Q: What does PBEsol give for the band of the symmetric Si-O stretch of O bonded to C and Si (mixed with the Si-C stretch of CH2 bonded to C and Si; skeletal bend at Si bonded to C, N and two O; the higher in wavenumber of 2 such; one mode per cell) at the reacting site after the step N-H* + Si(nPr)(OMe)3 → N-Si(nPr)(OMe)2* + MeOH on (0001)-oriented β-Si₃N₄ with 6.0 NH₂ and 6.0 NH surface species per nm² (slab model with a cell area of 1.5 nm²) (remark: not checked against measurements; the product may have lower forms)?
A: The infrared intensity I⊥ (per cell, field perpendicular to the surface plane) is 0.9 km/mol.

Task: estimate the r2SCAN+rVV10 result for the band of the skeletal bend at CH bonded to two C and Ru (mixed with the antisymmetric Ru-C stretch of CH bonded to two C and Ru; the lower in wavenumber of 2 such; 2 modes per cell) at the reacting site after the step RuCp2 → Ru(C5H5)* + C5H5* on Rh(111) with no preadsorbed species (slab model with a cell area of 1.0 nm²) (remark: not checked against measurements; the product may have lower forms).
Answer: infrared intensity I⊥ (per cell, field perpendicular to the surface plane) 0.0 km/mol

Task: estimate the r2SCAN+rVV10 result for the band of the antisymmetric deformation of CH3 bonded to Al (2 modes per cell) at the reacting site before the step O-AlMe(OiPr)* + H2O → O-Al(OH)(OiPr)* + CH4 (earlier: AlMe2(OiPr) monomer binds at O-H and loses Me as CH4) on a-InGaZnO₄ surface at a coverage of 6.9 OH/nm² (slab model with a cell area of 1.2 nm²) (remark: not checked against measurements; one small patch, and a learned potential made the glass).
Answer: infrared intensity I⊥ (per cell, field perpendicular to the surface plane) 0.0 km/mol

Task: estimate the PBEsol result for the band of the antisymmetric C-H stretch of CH2 bonded to C and Si (mixed with the antisymmetric C-H stretch of CH2 bonded to two C; one mode per cell) at the reacting site after the step O-H* + Si(nPr)Cl3 → O-Si(nPr)Cl2* + HCl on hydroxylated monoclinic HfO₂(1̄11) with terminal and bridging OH densities of 2.3 and 2.3 nm⁻² respectively (slab model with a cell area of 1.3 nm²) (remark: not checked against measurements; the product may have lower forms).
Answer: infrared intensity I⊥ (per cell, field perpendicular to the surface plane) 0.4 km/mol

Q: What does r2SCAN+rVV10 give for the band of the bend of OH bonded to Si (mixed with the Si-O stretch of OH bonded to Si; motion of the slab's own bonds; 2 modes per cell) at the reacting site before the step O-H* + Mo(NMe2)4 → O-Mo(NMe2)3* + HNMe2 on Q³ α-cristobalite SiO₂(101) surface (4.9 SiOH nm⁻²) (slab model with a cell area of 1.6 nm²) (remark: not checked against measurements)?
A: The infrared intensity I⊥ (per cell, field perpendicular to the surface plane) is 2.2 km/mol.

Q: What does r2SCAN+rVV10 give for the band of the rock of CH3 bonded to C (mixed with the wag of CH2 bonded to C and Zn; the 2nd highest in wavenumber of 4 such; one mode per cell) at the reacting site after the step ZnEt2 → ZnEt* + Et* on Ru(0001) with no preadsorbed species (slab model with a cell area of 1.0 nm²) (remark: not checked against measurements; the product may have lower forms)?
A: The infrared intensity I⊥ (per cell, field perpendicular to the surface plane) is 38 km/mol.

Q: What does PBEsol give for the band of the Si-Ge stretch of GeH3 bonded to Si (mixed with the motion of the slab's own bonds; 2 modes per cell) at the reacting site after the step Ge2H6(g) → GeH3* + GeH3* (at the two atoms of one dimer (bare Si and bare Si)) on otherwise H-terminated Si₀.₅Ge₀.₅(001)-(2×1) (slab model with a cell area of 2.5 nm²) (remark: not checked against measurements; the product may have lower forms)?
A: The infrared intensity I⊥ (per cell, field perpendicular to the surface plane) is 0.0 km/mol.

Q: What does rev-vdW-DF2 give for the band of the Al-F stretch of F bonded to two Al (mixed with the symmetric Al-F stretch of F bonded to two Al; motion of the slab's own bonds; 20 modes per cell) on fluorinated α-Al2O3(0001), with 15.3 bridging F per nm² (slab model with a cell area of 1.4 nm²) (remark: not checked against measurements)?
A: The infrared intensity I⊥ (per cell, field perpendicular to the surface plane) is 0.0 km/mol.

Task: estimate the r2SCAN+rVV10 result for the band of the Ge-H stretch of GeH bonded to Ge and two Si (one mode per cell) at the reacting site after the step Ge2H6(g) → Ge2H5* + H* (at the two atoms of one dimer (bare Ge and bare Ge)) on otherwise H-passivated Si(001)-(2×1) surface (slab model with a cell area of 2.4 nm²) (remark: not checked against measurements; the product may have lower forms).
Answer: infrared intensity I⊥ (per cell, field perpendicular to the surface plane) 18 km/mol

Q: What does r2SCAN+rVV10 give for the band of the Zr-O stretch of O bonded to Hf and Zr (mixed with the antisymmetric Zr-O stretch of O bonded to Hf and three Zr; one mode per cell) at the reacting site before the step O-H* + O-HfCl3* → (O)2HfCl2* + HCl (earlier: HfCl4 binds at O-H and loses Cl as HCl) on OH-terminated monoclinic ZrO₂(1̄11) (4.5 bridging OH nm⁻²) (slab model with a cell area of 1.3 nm²) (remark: not checked against measurements; less sure, as it couples to atoms that were held)?
A: The infrared intensity I⊥ (per cell, field perpendicular to the surface plane) is 23 km/mol.

Q: What does PBEsol give for the band of the skeletal bend at N bonded to two C and two Ir (mixed with the rock of CH3 bonded to N; the highest in wavenumber of 3 such; one mode per cell) at the reacting site after the step Hf(NMe2)4 → Hf(NMe2)3* + NMe2* on bare Ir(111) (1.0 nm² cell) (remark: not checked against measurements; the product may have lower forms)?
A: The infrared intensity I⊥ (per cell, field perpendicular to the surface plane) is 0.0 km/mol.

Task: estimate the r2SCAN+rVV10 result for the band of the skeletal bend at Hf bonded to Ge and three N (mixed with the skeletal bend at N bonded to two C and Hf; torsion of CH3 bonded to N; one mode per cell) at the reacting site after the step Ge-H* + Hf(NMe2)4 → Ge-Hf(NMe2)3* + HNMe2 on H-terminated Ge(111) (one H per surface Ge atom) (slab model with a cell area of 1.2 nm²) (remark: not checked against measurements; the product may have lower forms).
Answer: infrared intensity I⊥ (per cell, field perpendicular to the surface plane) 11 km/mol

Q: What does PBEsol give for the band of the symmetric C-H stretch of CH3 bonded to N (8 modes per cell) at the reacting site after the step Hf(NMe2)4 → Hf(NMe2)3* + NMe2* on bare GaN(10-10) (1.0 nm² cell) (remark: not checked against measurements; the product may have lower forms)?
A: The infrared intensity I⊥ (per cell, field perpendicular to the surface plane) is 130 km/mol.

Q: What does r2SCAN+rVV10 give for the band of the symmetric Mo-C stretch of CH2 bonded to C and three Mo (mixed with the skeletal bend at CH2 bonded to C and three Mo; skeletal bend at Mo bonded to C and 10 Mo; one mode per cell) at the reacting site before the step Et* + H* → C2H6 (earlier: C2H6 dissociates at a bond to H) on Mo(110) with no preadsorbed species (slab model with a cell area of 1.1 nm²) (remark: not checked against measurements)?
A: The infrared intensity I⊥ (per cell, field perpendicular to the surface plane) is 0.0 km/mol.